Calculated properties

* Zn2PtTa5(100) surface (P-4m2, #115): DFT-r2SCAN E_surf 2.25 J/m²
* Sr3NaSbO6(110) surface (C2/c, #15): DFT-r2SCAN (remark: may be polar) E_surf 0.94 J/m²
* ZrCo (Cmcm), (111) surface: r2SCAN+rVV10 E_surf 2.12 J/m²
* Re3Si4Te3(100) surface (Im-3m, #229): r2SCAN+rVV10 (remark: may be polar) E_surf 1.26 J/m²
* Ni2NbTa3(130) surface (Cmmm, #65), NM calculation: DFT-r2SCAN E_surf 2.79 J/m²
* AuCu2PS4(213) surface (I-42m, #121): r2SCAN+rVV10 (remark: may be polar) E_surf 0.48 J/m²
* PtNb(001) surface (Pmmn, #59): DFT-r2SCAN E_surf 2.18 J/m²
* Pd6PaNa(211) surface (P4/mmm, #123): DFT-r2SCAN E_surf 1.49 J/m²
* W35C37(001) surface (Amm2, #38): DFT-r2SCAN E_surf 3.40 J/m²
* Al6AgLi(331) surface (Fm-3m, #225): DFT-r2SCAN E_surf 0.85 J/m²
* AlScSr2O5(211) surface (Ima2, #46): DFT-r2SCAN E_surf 1.34 J/m²
* TiZrCuO5(001) surface (P212121, #19): r2SCAN+U+rVV10 E_surf 1.46 J/m²
* Ag2Rb3H4I4F5(214) surface (P-42m, #111): DFT-r2SCAN E_surf 0.16 J/m²
* Ba3Sc2W2O12 (Pn-3m), (100) surface: DFT-r2SCAN E_surf 2.65 J/m²
* MoP2S(101) surface (P-1, #2): DFT-r2SCAN E_surf 0.62 J/m²
* Ac2MgZrTe6 (P21/c), (11-2) surface: r2SCAN+rVV10 E_surf 0.57 J/m²
* antiperovskite BiMg3N(100) surface: DFT-r2SCAN (remark: may be polar) E_surf 1.01 J/m²
* Chevrel-phase Mo3Te4(2-1-13) surface: r2SCAN+rVV10 E_surf 0.55 J/m²
* TiTaVCo3Ge2Bi(010) surface (Cm, #8), NM calculation: DFT-r2SCAN E_surf 2.25 J/m²
* Sc21RbSe30(001) surface (C2/m, #12): DFT-r2SCAN E_surf 0.08 J/m²
* GaBa2(210) surface (Pnma, #62): r2SCAN+rVV10 E_surf 0.53 J/m²
* Rb2GdScO4 (P2/m), (10-1) surface: r2SCAN+rVV10 E_surf 0.68 J/m²
* Mg6IrV11O36 (Cm), (201) surface: DFT-r2SCAN E_surf 0.66 J/m²
* Ti2NaO3(0001) surface (P-3m1, #164), a different cut: DFT-r2SCAN E_surf 1.16 J/m²
* AlInCl4(12-1) surface (P21/c, #14): DFT-r2SCAN E_surf 0.07 J/m²
* SnLa3C(102) surface (Pnma, #62): DFT-r2SCAN E_surf 0.83 J/m²
* Hg10MgEuSe4S8(001) surface (P1, #1): r2SCAN+rVV10 E_surf 0.43 J/m²
* LuTa2C3 (C2/m), (10-1) surface: DFT-r2SCAN E_surf 1.54 J/m²
* NaLiO (P63/mmc), (10-12) surface: DFT-r2SCAN E_surf 0.87 J/m²
* MoO3(11-23) surface (R3c, #161): r2SCAN+U (remark: may be polar) E_surf 0.85 J/m²
* Na11Zr24N36 (Cm), (001) surface: DFT-r2SCAN E_surf 1.44 J/m²
* Sn4PdCa23O32(001) surface (P2/m, #10): DFT-r2SCAN E_surf 0.73 J/m²